Calculated properties

amorphous InGaZnO4 (cooled at 3 K/ps), O atom (bonded to 2 Ga and 1 Zn; 2.76 Å from the defect) at an O vacancy (charge 0; the missing O was bonded to 1 Ga and 3 Zn; nearest metals Ga at 1.6 Å, Zn at 1.8 Å, Zn at 1.8 Å, Zn at 3.1 Å and Ga at 3.4 Å) by HSE06 on r2SCAN geometries (remark: such values missed their lab check; a learned potential made the glass) -> electric quadrupole coupling constant C_Q of the O-17 nucleus 5.17 MHz